compound, space group, case, method, result
monoclinic Fe4Bi3LaO12, Pm, "V_{Bi}[0] (site 3 of 3), cell size N_atoms = 40", PBEsol+DMFT, largest persistent d-electron local moment in the paramagnet 4.415 μB; largest instantaneous d-electron local moment 4.484 μB
orthorhombic CoFeSi, Pnma, "Ir_{Co}, 25% Ir-doped", PBEsol+DMFT, largest persistent d-electron local moment in the paramagnet 1.389 μB; largest instantaneous d-electron local moment 2.090 μB
CoNiCu2, P2/m, "Zn substituting for Cu (next to 2 Co, 6 Cu and 4 Ni), 25% Zn", PBEsol+DMFT, largest persistent d-electron local moment in the paramagnet 1.020 μB; largest instantaneous d-electron local moment 1.631 μB
tetragonal Al5Ni4Ti(1 1 0), P4/mmm, thickness t = 8.1 Å, PBEsol+DMFT, largest persistent d-electron local moment in the paramagnet 0.469 μB; largest instantaneous d-electron local moment 1.716 μB; mass enhancement m*/m 1.281
cubic CuCo4Ti, F-43m, -, PBEsol+DMFT, largest persistent d-electron local moment in the paramagnet 0.466 μB; largest instantaneous d-electron local moment 1.622 μB
monoclinic CoTeBr, C2/m, -, PBEsol+DMFT, largest persistent d-electron local moment in the paramagnet 0.079 μB; largest instantaneous d-electron local moment 1.391 μB
cubic SnAlV6, Pm-3, -, PBEsol+DMFT, largest persistent d-electron local moment in the paramagnet 0.443 μB; largest instantaneous d-electron local moment 1.949 μB; mass enhancement m*/m 1.427
monoclinic Rh6Mg5P, C2/m, "Ni_{Rh} (13-fold site), 1/12 substitution", PBEsol+DMFT, largest persistent d-electron local moment in the paramagnet 0.105 μB; largest instantaneous d-electron local moment 1.075 μB